DFT results

- NaAlO2 (sodium aluminum dioxide) (Cm), (010)-oriented surface: r2SCAN meta-GGA γ_surf 1.20 J/m^2
- Y4N2Te3 (C2/m), elements: metals: r2SCAN meta-GGA (remark: another defect is cheaper) E_form of the lowest-energy stoichiometric antisite pair 6.96 eV
- AcPbGe (Cmcm): r2SCAN meta-GGA computed energy gap 0.00 eV
- SrCa3Y2Hf8Cu3Te6 (I4/mmm): r2SCAN meta-GGA heat of formation -0.97 eV atom⁻¹
- CsV9Sn7Sb4 (P6/mmm): r²SCAN+rVV10 computed energy gap 0.00 eV
- BiCdSbO6 (P42nm): r²SCAN+rVV10 heat of formation -1.30 eV atom⁻¹
- Na2Lu4Si8PN17 (P1): r2SCAN meta-GGA r2SCAN-calculated ε_inf 4.40
- monoclinic double perovskite Sr2CaMoO6: r2SCAN meta-GGA net magnetic moment μ 0.00 μ_B/atom
- Fe2W2MoO12 (C2/c): r²SCAN+U volumetric swelling on lithium uptake -5.8 %, average Li intercalation voltage 2.93 V, E_hull of the Li-filled phase (that phase excluded from the hull) 54 meV/atom, incorporated Li content x (atoms/f.u.) 1, average binding energy of interstitial Li 2.93 eV
- Ta6V8Ge3C10As3 (Pm): r2SCAN meta-GGA incompressibility 222 GPa
- NaCl-type yttrium monobismuthide (100) surface, slab: large: BEEF-vdW, on RPBE's structures BEEF-vdW-computed energy of adsorption for CO -0.64 eV
- Ni3GeN (Pm-3m): r2SCAN meta-GGA shear modulus G 44 GPa, modulus of elasticity in tension 122 GPa